DFT results

| formula | space group | system | theory | remark | result |
|---|---|---|---|---|---|
| Fe4PtPd | F-43m | -1% uniaxial strain along [001] | DFT-LDA | - | density of states N(E) averaged over approximately EF ± 0.2 eV 0.800 states/eV per atom; spin polarization near the Fermi level -4.08 %; highest spin magnetic moment among all atomic sites 2.163 μ_B; E(ε) − E(0) 1.049 meV/atom; stress along the uniaxial loading direction (positive for tension) -2.476 GPa |
| Ti-Ru compound TiRu7 | Fm-3m | - | r2SCAN meta-GGA | - | density of states N(E) averaged over approximately EF ± 0.2 eV 1.058 states/eV per atom |
| MoWIr4Ga2 | P4/mmm | - | LAK | - | density of states N(E) averaged over approximately EF ± 0.2 eV 0.317 states/eV per atom |
| Ca-Ir-Ni compound CaIrNi | Imma | - | HSE06 hybrid DFT | doubtful: the k-mesh, or the interpolation on it, may be too coarse | density of states N(E) averaged over approximately EF ± 0.2 eV 0.438 states/eV per atom |